At the optB88-vdW//r2SCAN+rVV10 level, the reaction [C4H6O2]H* + RuO4 → [C4H6O2]ORuO2(OH)* at a full inhibitor layer of butanoic acid (bound by nPrCOOH + OH* → C4H7O2* + H2O; 3.4 per nm²) on non-crystalline SiO2 with 4.1 surface OH groups per square nanometer (supercell area of 1.45 nm²) (remark: not checked against measurements; one patch of a glass that a learned potential made; the slab has a lower form) shows a transition-state energy (relative to the separated reactants) of 0.50 eV, an activation barrier (from the adsorbed state) of 1.10 eV and a reaction energy (from the separated reactants to the adsorbed products) of -1.25 eV.